First-principles data

- amorphous InGaZnO4 with 6.9 OH per nm², C atom (in C3H10NOSn; bonded to 3 H and N; one of 2 alike) of the adsorbed product of the step O-SnMe(NMe2)2* + H2O → O-SnMe(NMe2)(OH)* + HNMe2 (earlier: SnMe(NMe2)3 binds at O-H and loses NMe2 as HNMe2), coverage 0.86 per nm²: HSE06 ΔSCF on r2SCAN+rVV10 geometries (remark: not checked against measurements; one small patch, and a learned potential made the glass; the surface is metastable, as it has a lower form; the product may have lower forms) core-level C 1s binding-energy shift (relative to C bonded to 3 H and N in gaseous SnMe(NMe2)3) -0.16 eV